Simulation summary

Calculations on the (10-10) surface of GaSe (gallium selenide) [P6_3/mmc] (slab thickness = 13.3 Å) with DFT (r2SCAN) (remark: doubtful: it includes the strain energy of another functional's geometry) yield a surface energy of 0.40 J/m².
Calculations on the (10-11) surface of corundum-type indium sulfide (slab thickness = 8.2 Å) with DFT-PBE yield a surface energy of 0.06 J/m².
Calculations on the (110) surface of InCo [Pm-3m] (8.7 Å film) with vdW-DF-cx (remark: doubtful: it includes the strain energy of another functional's geometry) yield a surface energy of 1.52 J/m².
With DFT-PBE, we obtain for the (010) surface of WMn2B4 [Immm] (slab thickness = 4.6 Å) a surface energy of 3.25 J/m².
With PET-OMat-S (machine-learned potential), we obtain for the (11-20) surface of NaLaO2 (sodium lanthanum oxide) [R-3m] (slab thickness = 5.4 Å) a surface energy of 1.07 J/m².
Calculations on the (001) surface of Sc2AlN3 [C2/m] (slab thickness = 17.7 Å) with DFT-PBE yield a surface energy of 1.89 J/m².
With DFT (r2SCAN), we obtain for the (11-20) surface of GeSi4C [P3m1] (slab thickness = 3.6 Å) (remark: doubtful: it includes the strain energy of another functional's geometry) a surface energy of 0.68 J/m².
With DFT (r2SCAN), we obtain for the (110) surface of zincblende gallium arsenide [F-43m] (slab thickness = 22.0 Å) a surface energy of 0.72 J/m². Measurements on it find a surface energy of 0.87 J/m² ((110) face, fracture energy, fracture experiments).
With MACE-MPA-0 (machine-learned potential), we obtain for the (100) surface of VMoCo2Si2 [Pmn2_1] (slab thickness = 3.5 Å) a surface energy of 2.42 J/m².
With rev-vdW-DF2, we obtain for the (11-20) surface of CdGeO3 (cadmium metagermanate) [R-3c] (slab thickness = 7.9 Å) (remark: doubtful: it includes the strain energy of another functional's geometry) a surface energy of 1.01 J/m².
Calculations on the (001) surface of Ni3Sn4 [C2/m] (slab thickness = 15.0 Å) with DFT (r2SCAN) yield a surface energy of 0.99 J/m².
With PBE+D3(BJ), we obtain for the (100) surface of K4OI2 [I4/mmm] (slab thickness = 10.7 Å) (remark: doubtful: it includes the strain energy of another functional's geometry) a surface energy of 0.32 J/m².
Calculations on the (100) surface of AgInSe2 (silver indium selenide) [P4/nmm] (slab thickness = 7.9 Å) with PET-MAD-S 1.6 (machine-learned potential) yield a surface energy of 0.38 J/m².
With revTPSS, we obtain for the (11-20) surface of Pb4SnS2Se3 [R-3m] (slab thickness = 4.3 Å) (remark: doubtful: it includes the strain energy of another functional's geometry) a surface energy of 0.22 J/m².
Calculations on the (11-20) surface of ordered Ga0.5Al0.5P [P3m1] (slab thickness = 7.7 Å) with TPSS (remark: doubtful: it includes the strain energy of another functional's geometry) yield a surface energy of 0.73 J/m².
With PET-MAD-S 1.6 (machine-learned potential), we obtain for the (110) surface of W6Mo [C2/m] (slab thickness = 13.0 Å) a surface energy of 3.73 J/m².
Calculations on the (10-10) surface of PtZnSn2 [P-3m1] (slab thickness = 7.6 Å) with DFT-PBE yield a surface energy of 0.66 J/m².
With DFT-PBE, we obtain for the (010) surface of ZrRuSi2 [Pmc2_1] (slab thickness = 21.2 Å) (remark: doubtful: it includes the strain energy of another functional's geometry) a surface energy of 2.48 J/m².
Calculations on the (10-11) surface of PdIr [R-3m] (slab thickness = 7.1 Å) with RPBE (remark: doubtful: it includes the strain energy of another functional's geometry) yield a surface energy of 1.93 J/m².
With PET-OMat-S (machine-learned potential), we obtain for the (010) surface of LiBeBO3 [P-1] (slab thickness = 11.9 Å) a surface energy of 1.21 J/m².
With PET-OMat-S (machine-learned potential), we obtain for the (11-20) surface of ordered CdS0.5Se0.5 [R3m] (slab thickness = 8.4 Å) a surface energy of 0.28 J/m².
Calculations on the (11-20) surface of AlBN2 [P3m1] (slab thickness = 7.1 Å) with DFT (LDA) (remark: doubtful: it includes the strain energy of another functional's geometry) yield a surface energy of 1.34 J/m².
With DFT (r2SCAN), we obtain for the (110) surface of ZrGeTe4 [Cmc2_1] (slab thickness = 11.5 Å) (remark: doubtful: it includes the strain energy of another functional's geometry) a surface energy of 0.58 J/m².
With DFT-PBE, we obtain for the (11-20) surface of GeSi3C3Sn [R3m] (slab thickness = 5.0 Å) (remark: doubtful: it includes the strain energy of another functional's geometry) a surface energy of 1.14 J/m².
With DFT (r2SCAN), we obtain for the (10-10) surface of PtSeTe [P-3m1] (slab thickness = 17.0 Å) (remark: doubtful: it includes the strain energy of another functional's geometry) a surface energy of 0.66 J/m².
Calculations on the (11-20) surface of CaFI [P6_3/mmc] (slab thickness = 11.0 Å) with SevenNet-0 (machine-learned potential) yield a surface energy of 0.14 J/m².
With DFT-PBEsol, we obtain for the (11-20) surface of InGaNAs [P3m1] (slab thickness = 3.7 Å) (remark: doubtful: it includes the strain energy of another functional's geometry) a surface energy of 0.04 J/m².
With PET-OMat-S (machine-learned potential), we obtain for the (001) surface of ReSTe [F-43m] (slab thickness = 5.0 Å) a surface energy of 0.57 J/m².
With DFT-PBE, we obtain for the (111) surface of RuAg2 [Fm-3m] (slab thickness = 7.2 Å) a surface energy of 0.79 J/m².
With SevenNet-l3i5 (machine-learned potential), we obtain for the (100) surface of IrSnO4 [Cmmm] (slab thickness = 6.6 Å) a surface energy of 1.22 J/m².
With DFT-PBE, we obtain for the (11-20) surface of PbSi9 [R3m] (5.9 Å film) a surface energy of 0.96 J/m².
Calculations on the (0001) surface of hcp ruthenium [P6_3/mmc] (slab thickness = 12.9 Å) with PET-OMat-S (machine-learned potential) yield a surface energy of 2.45 J/m².